First-principles data

Calculations on a Zn atom (bonded to 4 O; 3.00 Å from the defect) at interstitial H (charge -1; as H on metal; nearest metals Zn at 1.6 Å, Zn at 1.9 Å, In at 2.7 Å, Zn at 2.9 Å and Zn at 2.9 Å) in amorphous InZnO_x (In/Zn = 1/3) with HSE06 on r2SCAN geometries (remark: such values missed their lab check; a learned potential made the glass; usually not the lowest form at this charge; includes a lasting rearrangement of the glass) yield a ⁶⁷Zn C_Q of -14.3 MHz. Calculations on O vacancy in the vicinity of the a-InGa<sub>3</sub>Zn<sub>2</sub>O<sub>8</sub>/a-HfO<sub>2</sub> interface (0.1 Å into the amorphous HfO2 from interface 2, at a site bonded to 2 Hf + 1 In + 1 Zn, Fermi level at the VBM of amorphous InGa3Zn2O8, against O2 molecules) with r²SCAN (remark: one site in one model; the defect moves or rebonds away from this site; not converged with the cell's size; a lower structure may be missing; not checked against measurements) yield an E^f (q = +2) of -1.09 eV. Calculations on an interstitial C atom in monoclinic gallium sesquioxide (each chemical potential set to the energy per atom of the pure element) with r2SCAN with HSE06 band edges (remark: a lower state may be missing; an unsure finite-size correction; not checked against measurements) yield a defect formation energy with E<sub>F</sub> halfway between the VBM and CBM of 2.91 eV and a q minimizing the formation energy E<sub>f</sub>(q) at E<sub>F</sub> = E<sub>g</sub>/2 above the VBM of 4 e. With r2SCAN+rVV10, we obtain for a surface N atom (bonded to H and Si, and to Hf of the adsorbate; accepting an H bond from N; 0.1 Å above the adsorbate-free surface's top heavy atom) beside the adsorbed product of the step N-Hf(NEtMe)3* + NH3 → N-Hf(NH2)(NEtMe)2* + HNEtMe (earlier: Hf(NEtMe)4 binds at N-H and loses NEtMe as HNEtMe) on β-Si<sub>3</sub>N<sub>4</sub>(0001) surface with 6.0 NH<sub>2</sub> and 6.0 NH groups per nm² (adsorption density 0.67 nm⁻²) (remark: the product may have lower forms) a bond length d(N-H) of 1.01 Å, a bond length d(N-Si) of 1.70 Å, a N–Hf bond length to the adsorbate of 2.12 Å and a hydrogen-bond distance to the H of the donor N–H group of 2.24 Å. Calculations on the reaction O-HfCl3* + Me2NNH2 → O-HfCl2(NHNMe2)* + HCl (co-reactant's ligand exchange; following O-H* + HfCl4 → O-HfCl3* + HCl; the grafted Hf is bonded to one O and one OH of the surface) on α-cristobalite SiO<sub>2</sub>(101) terminated by 4.9 non-geminal single silanol groups per nm² (surface cell area 1.63 nm²) with r2SCAN+rVV10 (remark: the saddle may be that of another motion) yield a zero-point energy correction to the activation energy from the adsorbed state of -0.17 eV and a difference in zero-point energy between the transition state and the separated reactants of -0.08 eV. With HSE, we obtain for Pt<sub>3</sub>Nb in No. 59 (crystal structure from r2SCAN, cell edges a, c, b in order of increasing length) a ρλ along the a axis at constant λ of 13.2 ×10⁻¹⁶ Ω m², a product of bulk resistivity and electron mean free path for current along b, with constant mean free path of 12.5 ×10⁻¹⁶ Ω m², a ρ₀λ product along c (constant mean free path approximation) of 31.6 ×10⁻¹⁶ Ω m² and a ρλ product (constant mean free path, from the direction-averaged conductivity) of 16.0 ×10⁻¹⁶ Ω m². With HSE, we obtain for a Si dangling bond (backed by two Si and one O) near the interface of Hf0.5Zr0.5O2/SiO2 on Si(001) (0.5 Å into the Si from interface 4, the lower (001) face of Si against SiO2) (remark: one site in one model) a net spin magnetic moment in charge state -1 of 0.00 μ_B, a Si–O bond length, the shortest bond of the Si atom, in charge state -1 of 1.697 Å and a partial charge of the silicon atom from intrinsic atomic orbitals, charge state -1 of 0.20 e. Calculations on the splitting of surface-bound CH<sub>3</sub>OH into surface-bound CH<sub>2</sub>OH and one H adatom on Ru(0001) with C6H5C2H5 preadsorbed at an areal density of 1.3 nm⁻² (1.59 nm² cell, PhEt: ethylbenzene) with harmonic transition-state theory on RPBE//rev-vdW-DF2 yield a log10 of the forward rate coefficient in s⁻¹ at 200 °C of 1.4, a log10 of the forward rate coefficient in s⁻¹ at 300 °C of 3.2, a log10 of the forward rate coefficient in s⁻¹ at 400 °C of 4.6 and a log10 k<sub>b</sub> (s⁻¹ per site, unit coverages) at 300 °C of 4.5. Calculations on the reaction Hf(OtBu)4 → C16H35HfO4* + H* (by C-H scission; Hf(OtBu)4 = tetrakis(tert-butoxo)hafnium) at a full inhibitor layer of acetylacetone (enol) (bound by Hacac → C5H7O2* + ½ H2; 2.7 per nm²), less one molecule per cell, on bare W(110) (1.48 nm² cell) with rev-vdW-DF2//r2SCAN+rVV10 (remark: not checked against measurements; its electronic state is in doubt) yield an energy barrier with respect to the adsorbed state of 0.68 eV. Calculations on the reaction SiHCl(g) + H* → SiH2Cl* (insertion in a surface bond) at a surface Si atom on hydrogen-covered 4H-SiC(11-20) (surface cell area 1.07 nm²) with r2SCAN+rVV10 (remark: not checked against measurements) yield an activation energy with respect to the adsorbed reactant of 0.29 eV, a relative energy of the transition state (zero = separated reactants) of -0.54 eV and a reverse barrier of 1.63 eV. Calculations on an O atom (neighbours In at 2.11 Å (which has 5 O), In at 2.21 Å (5 O), In at 2.21 Å (6 O), In at 2.34 Å (7 O); 2.97 Å from the defect) at an O vacancy holding two H (charge +1; as H2; the missing O was bonded to 1 In and 2 Ga; nearest metals Ga at 1.8 Å, In at 2.1 Å, Ga at 3.0 Å, Ga at 3.0 Å and Ga at 3.2 Å) in amorphous InGaO_x (In/Ga = 1/1) with r²SCAN (remark: a learned potential made the glass; it may ionize in a larger cell; this form is never the stable one in HSE06) yield a s contribution to the local spin moment in the PAW sphere of 0.009 electrons and an α minus β p-electron population in the atom's PAW sphere of 0.066 electrons. Calculations on CH<sub>3</sub>CH(CH<sub>3</sub>)NCH* → CH<sub>3</sub>CH(CH<sub>2</sub>)NCH* + H* on Al/Co-terminated CoAl(110) with r2SCAN+rVV10//rev-vdW-DF2 (remark: the same calculation in rev-vdW-DF2 missed its lab check; the slab's lower magnetic state isn't used) yield an activation energy (E<sub>a</sub>) relative to the adsorbed reactant state of 0.84 eV. With r²SCAN, we obtain for a freestanding 0.99-nm-thick (001)-oriented thin film of Ru<sub>2</sub>Si in No. 62 (16-atomic-layer slab, both surfaces Si-terminated, unrelaxed spacing of 0.24 Å to the subsurface Ru layer, T = 300 K, transport along [010]) (remark: not checked against measurements) a ballistic-limit G/W of 8.75 G₀/nm, a ballistic conductance per unit cross-sectional area of 0.687 ×10¹⁵ S/m², a ballistic conductance per unit area normalised by its bulk value of 0.912 and a bulk-normalized conductivity (CRTA, same τ as bulk) of 0.845. With r²SCAN, we obtain for an O atom (bonded to 4 In at 2.12 to 2.20 Å) in amorphous In<sub>2</sub>O<sub>3</sub> (non-defective cell, melt-quench realization 4) (remark: such values missed their lab check; a learned potential made the glass; the sign means little, as η is near 1) a ¹⁷O quadrupolar coupling constant C_Q of -1.71 MHz and an EFG tensor asymmetry of 0.96. Calculations on the reaction MoCl5 → MoCl4* + Cl* at a full inhibitor layer of 1,2,4-triazole (bound by triazole → C2H3N3*; 2.6 per nm²) on bare Mo(110) (1.54 nm² cell, gas at 10 Pa) with transition-state theory on rev-vdW-DF2//r2SCAN+rVV10 (remark: not checked against measurements; an upper limit; with estimated vibrations) yield a decadic logarithm of the reaction probability per incident molecule at 400 °C of 0.0. Calculations on the reaction SiClOC(CH3)(CHC(CH3)(O))* → acac* + SiCl* on Sc/Si-terminated ScSi(010) (axes c < a < b) (acac: acetylacetonate) with harmonic transition-state theory on r2SCAN+rVV10//rev-vdW-DF2 (remark: the same calculation in rev-vdW-DF2 missed its lab check on barriers; the program warned about an electronic state; a bond is so stretched that an adsorbate may be little more than its pieces; the path may rise further; only an estimate, as no saddle converged; further bonds break past the saddle) yield a log10 k<sub>b</sub> (s⁻¹ per site, unit coverages) at 300 °C of 6.3. With r²SCAN, we obtain for the bcc Mo(110) / 1 atomic plane of rock-salt TiN(001) / bcc Mo(110) junction (listed from the bottom up, matched at 7:5:7 surface cells, strained by up to 2.6%, each crystal's close-packed rows turned from the last one's by 9° then 9°) (remark: an idealized interface; a layer is distorted or partly rebuilt) an interlayer distance from the underlying Mo to the TiN of 2.38 Å, a minimum Mo–N separation across the lower Mo/TiN interface of 2.08 Å and a minimum Mo–Ti separation across the lower Mo/TiN interface of 2.64 Å. Calculations on gaseous MgMe(NH2)⁻ (doublet, anion of: amido(methyl)magnesium) with ωB97X-D3(BJ) (remark: the ion is at best metastable) yield a vibrational zero-point energy of 1.551 eV, a minimum harmonic frequency ω<sub>min</sub> of 42 cm-1 and a highest vibrational frequency in the harmonic approximation of 3633 cm-1. Calculations on Rh<sub>2</sub>LiGe in No. 225 (r2SCAN-relaxed structure) with PBEsol + Boltzmann transport with a constant mean free path (remark: the same calculation in r2SCAN missed its lab check) yield an apparent carrier conc. n<sub>Hall</sub> at 295 K (from magnitude of avg. R<sub>H</sub>) of 2.08 ×10²² cm⁻³ and a μ<sub>H</sub>/λ at 295 K (mean free path λ in nm) of 2.73 cm²/(V s). Calculations on gaseous NbS2⁻ (triplet, anion of: niobium disulfide) with ωB97X-D3(BJ) yield a vibrational zero-point energy of 0.072 eV. With ωB97M-V/SMD//B3LYP-D4, we obtain for Si–O bond cleavage in the silicon oxynitride cluster model Si(NH<sub>2</sub>)(OH)<sub>2</sub>-OSiH<sub>3</sub> by HF<sub>2</sub>⁻ in aqueous solution (microsolvated by 3 extra waters, 1 mol/L etchant, associative route) (remark: this method missed its lab check) an electronic energy of the reactant complex relative to the isolated reactants of -61.6 kJ/mol, an electronic energy of TS1 (Si–F bond formation) relative to the isolated reactants of -43.8 kJ/mol, an electronic energy change from the separated reactants to the first intermediate (adduct) of -111.2 kJ/mol, an electronic energy at the second saddle point (forming Si···F bond) with the separated reactants taken as zero of -61.0 kJ/mol, a ΔE<sub>el</sub>(separated reactants → adduct IM2) of -108.0 kJ/mol and an electronic energy of TS3 (Si-O bond cleavage) relative to the separated reactants of -51.3 kJ/mol. With HSE06+rVV10 on r2SCAN+rVV10 geometries, we obtain for Mn adatom on a free-standing 1H-WSe<sub>2</sub> monolayer containing a single top-layer Se vacancy (remark: the same calculation in r2SCAN+rVV10 missed its lab check) a binding energy at the most stable site, relative to the free atom (positive = bound) of 3.01 eV, a saddle-point energy for permeation relative to the free atom of 1.47 eV, an energy of the lowest-energy site referenced to the adatom on the pristine sheet of -2.74 eV and a transition-state energy for passing through the sheet, relative to an adatom on the pristine sheet of 1.74 eV. With HSE06 on r2SCAN geometries, we obtain for substitutional Mg on the Ga site at the Ga-core 90° Shockley partial in GaAs (gallium monoarsenide) in No. 216 (Burgers vector 1/6⟨112⟩, line along ⟨110⟩, glide plane (111), core structure: glide set, with the double-period reconstruction, one defect per 16.0 Å of line) (remark: the same calculation in r2SCAN missed its lab check in Si; includes the potential of a charged line, which depends on the cell) a dislocation binding energy with the Fermi level at the middle of the band gap, positive if attractive, defect charge -1 in the bulk and +1 at the dislocation core of 0.35 eV and a defect–dislocation interaction energy at defect charge q = -1, with attraction counted as positive of 0.22 eV. Calculations on a surface Al atom (bonded to 6 Ni and 2 Al, and to F of the adsorbate; 0.3 Å above the adsorbate-free surface's top heavy atom) beside adsorbed atomic F on pristine NiAl (110) facet (adsorption density 1.08 nm⁻²) with r2SCAN on r2SCAN+rVV10 geometries yield a Bader effective charge of aluminum in the ground state of 1.91 e and a Bader charge of Al with the core hole (hole charge included) of 0.73 e.